First-principles data

Compound & Space group & System & Method & Remark & Result \\
\hline
NbPd$_{6}$Sn & P4/mmm & - & r²SCAN & - & formation energy -0.46 eV per atom \\
LaRuRh$_{2}$B & P4/mmm & on the lattice of ScRuRh2B & HSE12+SOC & - & theoretical band gap 0.00 eV \\
Cu$_{2}$ZnSiSSe$_{3}$ & Cm & - & PBEsol & - & transverse speed of sound in a polycrystal 2.495 km/s; elastic Debye temperature 307.1 K \\
SrSb$_{2}$SnO$_{6}$ & R3 & - & r²SCAN & doubtful & volume 18.1 Å³ per atom \\
Na2Mg2PAs & P4mm & - & DSH & - & theoretical smallest direct gap 2.292 eV \\
TiNb$_{2}$CN$_{2}$ & Cm & - & PBEsol & - & bulk modulus 297 GPa \\
CaSn2Bi & P4/mmm & - & SOGGA & - & density of states within about 0.2 eV of the Fermi level 0.525 states/eV per atom \\
W$_{2}$IrCo & I4/mmm & - & HSE06 & - & elastic constant C13 213.7 GPa; elastic constant C33 596.4 GPa; elastic constant C44 211.0 GPa; Poisson's ratio (Hill average) 0.274; longitudinal speed of sound in a polycrystal 5.594 km/s; transverse speed of sound in a polycrystal 3.122 km/s \\